First-principles data

compound  symmetry  system  functional  remark  result
amorphous gallium-zinc oxide (1:5 Ga:Zn)  -  O vacancy holding one H (charge 0; as H on metal; the missing O was bonded to 1 Ga and 3 Zn; nearest metals Ga at 1.7 Å, Zn at 2.1 Å, Zn at 2.1 Å, Zn at 2.5 Å and Ga at 3.2 Å)  hybrid DFT (HSE06)  not checked against measurements; a learned potential made the glass  energy with respect to the mean of the two adjacent charge states (positive means this state is never stable) 1.44 eV
the Σ17 (334)[1-10] symmetric tilt grain boundary in bcc Fe  -  -  DFT (r2SCAN)  r2SCAN probably overstates its magnetism  shortest Fe-Fe distance 2.23 Å
[Au(C3H4N2)(OH)(H2O)2]²⁺ in aqueous solution  -  square planar, singlet, ligand bound by 1 ring N, protonated at ring N; ligand, in any protonation state: pyrazole  B3LYP-D4/C-PCM with no outer waters  -  length of the O–H bond to the most positive H atom 0.979 Å; zero-point vibrational energy 365.7 kJ mol⁻¹; coordination number of Au 4
wz-AlN:Mg,Zr with 16.7% Mg and 16.7% Zr as percentages of all cation sites  -  (0001)-oriented film at +2% biaxial strain, single Al32Mg8Zr8N48 special quasirandom structure, monodomain  r2SCAN+rVV10  -  clamped-ion e33 -0.34 C m⁻²; ionic contribution to the piezoelectric coefficient e33 3.38 C m⁻²; C33 (clamped-ion) 359 GPa
4H-SiC  P63mc  vacancy of Si, 4H polytype, charge -3, spin 1/2, on the quasi-cubic site of Si, about Cs symmetry, nucleus: Si with 4 C at 1.83 to 1.91 Å, 1.83 Å from the atom with the most spin, mean of 2 alike  PBEsol on HSE06 geometries  a mean over unlike nuclei or directions; the isotropic part lacks core polarization  Fermi-contact hyperfine coupling a for silicon-29 21.3 MHz; A_dip(²⁹Si) (A∥ = A_iso + 2A_dip) 0.27 MHz
HF-covered InP(110) (4.1 HF/nm², initially bare)  -  removal of one surface atom as InF3(g), 1.47 nm² surface cell  HSE06//r2SCAN+rVV10  not checked against measurements; a rebuilt layer, which a real surface needn't reach; an upper bound  E_rem, lowest value among the sites found, any ligands sourced from the surface 3.68 eV
model native oxide of Mo: a-MoO3, 4.1 OH nm⁻²  -  reaction O-H* + HfI4 → O-HfI3* + HI, 10 Pa gas pressure, 1.46 nm² cell  transition-state theory on HSE06-D3(BJ)//r2SCAN+rVV10  r2SCAN+rVV10 missed its lab check on sticking probabilities; includes a rearrangement of the surface; one patch of a glass that a learned potential made  Arrhenius activation energy for reaction from the adsorbed state (250 °C) 0.38 eV; common logarithm of the forward reaction rate coefficient (per second, from the adsorbed state) at 250 °C 9.9
AlN (aluminum nitride)  -  Ge-on-Al substitution (Ge_Al), net magnetization 1 μB (q = 0), 0 μB (q = -1)  HISS  one charge is never the lowest (negative U)  ΔQ (0/-1) 4.26 amu^½ Å; maximum atomic displacement between charge states 0 and -1 0.79 Å
an intermediate of the gas-phase ligand exchange CuCl + Al(CH3)3 → Cu(CH3) + Al(CH3)2Cl  -  singlet, with both the old and the new bonds  ωB97X-D3(BJ)  -  interatomic distance R(Cu-Cl) for the bond cleaved during the reaction 2.22 Å; Mayer bond order of the reaction's scissile Cu–Cl bond 0.59; interatomic distance R(Al-C) for the bond cleaved during the reaction 2.30 Å; Mayer bond order of the reaction's scissile Al–C bond 0.44; Cu–C distance (bond formed in the reaction) 2.00 Å; Cu-C Mayer bond order (bond formed by the reaction) 0.71
TiO2 in the amorphous state  -  one H2 molecule  transition-state theory on r2SCAN on r2SCAN+rVV10 geometries  not checked against measurements; a learned potential made the glass; for the intact gas, which may also react with the glass; uncertain by an order of magnitude or more; a real film may be far more permeable; in some cells a lower path may be missing  dilute-gas permeability at 25 °C (log10 of the value in mol/(m s Pa), median of 5 cells) -42.4; dilute-gas permeability at 200 °C (log10 of the value in mol/(m s Pa), median of 5 cells) -31.8; dilute-gas permeability at 400 °C (log10 of the value in mol/(m s Pa), median of 5 cells) -26.4
gas-phase dissociative ionization e⁻ + ZrCpCl2 → ZrCpCl + Cl⁺ + 2 e⁻  -  -  PBE0-D3(BJ)//ωB97X-D3(BJ)  not checked against measurements  Eth (thermochemical, 0 K) 18.03 eV
CH3O* → HCHO* + H* on Ru(10-11)  -  -  RPBE//rev-vdW-DF2  not checked against measurements  reaction energy at infinite separation of the adsorbed species -0.10 eV
Sc_Si defect 4.9 Å beneath the Ni/Si-terminated (111) surface of NiSi  -  axis convention b < a < c  r2SCAN+rVV10 on rescaled rev-vdW-DF2 geometries  the same calculation in rev-vdW-DF2 missed its lab check on pure metals  ΔE_sub (Sc from Sc(s), Si to Si(s)) 0.09 eV
Ge adatom on free-standing monolayer 2H-WSe2  -  -  hybrid DFT (HSE06)  such sites, shapes and spins missed their lab check  vertical distance of Ge above the outermost atomic plane, charge +1 1.98 Å; Bader net charge on germanium in charge state +1 0.58 e; net spin magnetic moment (q = 0) 2 μ_B; nearest-neighbour Ge–Se distance in charge state 0 2.50 Å; vertical distance of Ge above the outermost atomic plane, charge 0 2.47 Å; Bader net charge on germanium in charge state 0 0.12 e
bare W(110)  -  C atom (in C6H5CoO; bonded to H, 2 C and Co; one of 5 alike) of reacted CoCp(CO)2 (split into C6H5CoO (on W) and CO (on W)), coverage 0.88 per nm²  r2SCAN on r2SCAN+rVV10 geometries  other products may be lower  net Bader charge of the carbon atom in the ground state -0.07 e; atoms-in-molecules (AIM) charge on C with the core vacancy present and its charge counted -1.23 e; ΔN_Bader of the adsorbate (core-hole state minus ground state, overestimates charge transfer) 0.82; range (max − min) of C 1s shifts over like atoms in the initial-state approximation 0.25 eV
underdense amorphous InGaZnO4 of density 5.24 g/cm³  -  O atom (bonded to 4 In; 3.53 Å from the defect) at interstitial H (charge +1; as a hydroxyl; nearest metals Zn at 2.5 Å, In at 2.7 Å, Ga at 3.2 Å, Ga at 3.4 Å and Zn at 3.5 Å)  LAK on r2SCAN geometries  such values missed their lab check; a learned potential made the glass  NQCC C_Q for ¹⁷O 1.90 MHz
a rearranged form of bare C54-TiSi2(001), after adsorbing 0.6 Cl per nm²  -  1.57 nm² cell  rev-vdW-DF2//r2SCAN+rVV10  a rebuilt layer, which a real surface needn't reach  work function 4.67 eV; change in surface work function compared with the surface before modification 0.09 eV
the gas-phase dissociation RuO(OH)⁻ → RuO⁻ + OH  -  -  ωB97M-V//ωB97X-D3(BJ)  not checked against measurements; a ground state's spin is unsure  fragmentation energy at 0 K 4.10 eV
reaction Al(CH3CH(CH2)CH3)(hfac)* → Al(hfac)* + CH3CH(CH2)CH3* on Al-terminated θ-CuAl2(001)  -  hfac: hexafluoroacetylacetonate  rev-vdW-DF2  this method missed its lab check  transition-state energy relative to the adsorbed reactant 1.22 eV
defect-free O site near the all-amorphous interface of SiO2 on InGaZnO4  -  2.2 Å into the amorphous InGaZnO4 from interface 2, total charge +1, reaction: O-H → H on another O, sought towards the channel's middle  r2SCAN + transition-state theory with a kT/h prefactor  one path at one site in one model; not checked against measurements  order of magnitude, log10(k/s⁻¹), of the forward rate with zero-point vibrational energy correction at 125 °C 6.5; order of magnitude, log10(k/s⁻¹), of the forward rate with zero-point vibrational energy correction at 400 °C 9.3
Pd(100) with one Pd atom 1.9 Å below the surface replaced by C  -  carbon relaxes away from the ideal site  r2SCAN+rVV10 on rescaled rev-vdW-DF2 geometries  the same calculation in rev-vdW-DF2 missed its lab check on pure metals; metastable, as a structure with a displaced host atom lies lower  ΔE for host + CH4(g) → host with C in place of one Pd + 2 H2(g) + Pd(s) 2.11 eV; impurity segregation energy, E(this site) − E(same site type 3.9 Å deep) -0.42 eV
CH3OH(a) → CH3O(a) + H(a) on the (110) face of CsCl-prototype RuSi terminated by both Ru and Si  -  -  rev-vdW-DF2  -  oxygen-hydrogen distance in the activated complex (bond being broken) 1.31 Å; magnitude of the TS imaginary frequency with the slab atoms held fixed 1225 cm^-1; net Bader charge of the adsorbate at the transition state -0.43 e; E_ZPE(TS) − E_ZPE(IS) -0.20 eV
a Ga vacancy near the interface of Al2O3 on GaN(0001)  -  4.2 Å into the GaN from interface 2, the N face, (000-1), of GaN against Al2O3, at a site bonded to 4 N  TASK  one site in one model; the same calculation in HSE06 missed its lab check  effective correlation energy U for defect charge q = -1 0.37 eV; effective correlation energy U for defect charge q = -2 0.42 eV
*Ti(NH2)I2 + *H → *Ti(NH2)I + *HI on the mixed N/Ti-terminated TiN(100) surface  -  -  r2SCAN+rVV10//rev-vdW-DF2  the same calculation in rev-vdW-DF2 missed its lab check; only an estimate, as no saddle converged; the top lies below the separated reactants or products  Ea relative to separately adsorbed reactants 2.02 eV
Si_Ta in a-Ta4N5  -  unweighted average over sites  DFT (r2SCAN)  not checked against measurements; a learned potential made the glass; some hops differ from the host atom's; sites were chosen for an easy hop of the host's atom  binding energy to a neighboring Ta vacancy (positive = attractive) 0.20 eV; ΔQ relative to Ta self-diffusion (ΔEm − Eb, vacancy mechanism, Eb > 0 for attraction) -0.54 eV
Ti adatom on free-standing monolayer 2H-WS2  -  -  dielectric-dependent range-separated hybrid r2SCAN  the same atoms are lower as another defect; a charge is only barely stable; such values missed their lab check  acceptor ionization energy (0/-) 2.88 eV; (0/-) thermodynamic transition level below the conduction band edge 0.05 eV; vacuum-aligned ε(0/-1) -3.56 eV
fluorinated α-Al2O3(0001), with 15.3 bridging F per nm²  -  etch step *AlF3 + *O + HF(g) + HF(g) → *AlF3-F + *O-H + HF(g) (HF splitting its H-F bond over AlF3 and O, with a second HF as the proton's relay), 1.37 nm² surface cell  ωB97M-V//r2SCAN+rVV10  not checked against measurements; a surface atom is also pulled from its site  ΔEr from isolated reactants to desorbed products 0.30 eV; reaction energy with products still adsorbed, relative to the separated reactants -0.02 eV; desorption energy of the volatile product 0.32 eV
In2O3 in the amorphous state  -  O atom (bonded to 3 In; 2.71 Å from the defect) at an O vacancy holding two H (charge 0; as two H on metals; the missing O was bonded to 4 In; nearest metals In at 1.8 Å, In at 2.4 Å, In at 2.5 Å, In at 3.1 Å and In at 3.7 Å)  DFT (r2SCAN)  such values missed their lab check; a learned potential made the glass  NQCC C_Q for ¹⁷O 4.90 MHz; electric-field-gradient (EFG) asymmetry η 0.32
gas-phase dissociative electron attachment e⁻ + Ga(EtCp) → Ga⁻ + EtCp  -  -  CCSD(T)//ωB97X-D3(BJ)  not checked against measurements; an atom's spin-orbit lowering may be too small  Eth (thermochemical, 0 K) 3.35 eV
amorphous 4:2:3 indium-gallium-zinc oxide  -  Ga atom (bonded to 4 O; 3.25 Å from the defect) at an O vacancy (charge 0; the missing O was bonded to 1 In, 1 Ga and 2 Zn; nearest metals Ga at 1.7 Å, Zn at 1.9 Å, Zn at 2.0 Å, In at 2.9 Å and Ga at 3.2 Å)  DFT (r2SCAN)  not checked against measurements; a learned potential made the glass; with the core hole its sign may differ  initial-state ΔBE(Ga 1s) vs. the Ga mean in the defect-free film 0.26 eV; defect-induced initial-state shift in the Ga 1s binding energy of the same atom 0.00 eV
molybdenum cluster (4 atoms) on SiO2 (α-cristobalite, (101) surface, 4.9 NH2 per nm²)  -  lowest-lying isomer found, unreacted with the support  r2SCAN+rVV10  this method missed its lab check; the surface is metastable, as it has a lower form  cluster binding energy per atom vs. separated adatoms on the surface (positive = bound) 2.04 eV; energy per atom relative to the bulk metal 3.41 eV; cohesive energy per atom of the adsorbed cluster, including its bonding to the surface, vs. free atoms (positive = bound) 2.57 eV; fragmentation energy into adsorbed clusters of 2 and 2 atoms 2.48 eV
single Ca atom on free-standing monolayer 1H-WSe2 with a single W vacancy  -  -  r2SCAN+rVV10  not checked against measurements; a trap on the path costs more to leave; from below, a trap on the path costs more to leave; assumes that the spin changes freely; leaving the opening costs more  activation energy for passing through the sheet from above, starting from the landing site 0.54 eV; bottom-to-top penetration barrier (Eb) from the as-landed adsorbed state 0.54 eV